DFT results

Within HSE06, a (110) slab of NbIrCuAl [F-43m] (t_film = 8.7 Å) is found to have a work function of 4.68 eV.

ScZnIn2 [Cmcm] was studied in BEEF-vdW, where its N(E) within ~0.4 eV of EF equals 0.454 states/eV per atom.

A thin (001)-oriented layer of PtPd8Sn2 (slab thickness of about 12 Å, indexed in the ordered cell, Pd atoms nearest the surface replaced with Au) was studied in PBEsol+DMFT, where its largest lasting magnetic moment of any d shell in the paramagnetic regime equals 0.012 μB, its largest instantaneous d-electron local moment equals 0.678 μB and its quasiparticle mass renormalisation equals 1.018.

An In dopant on a Ga site in CaRh2GaSi [I4mm] (substituted fraction x = 1/5) was studied in PBEsol, where its N(E) within ~0.4 eV of EF equals 0.402 states/eV per atom.

Hf substituting for Y in LaYSeS [R3m] (1 in 7) was studied in PBEsol, where its substitution energy E_sub equals 1.88 eV.

SrScAu2Zn2 [C2/m] was studied in PBEsol, where its calculated band gap equals 0.00 eV.

A (100) slab of CrB-type ZrSi (t_film = 11.2 Å) was studied in HSE06, where its calculated band gap equals 0.00 eV. In experiments on bulk ZrSi (B27, Pnma), the band gap is 0 eV (metallic, no gap).

Within PET-OMat-S (machine-learned potential), Na3Ba3As2Bi [P-62m] is found to have a formation energy from the elements of -0.81 eV per atom.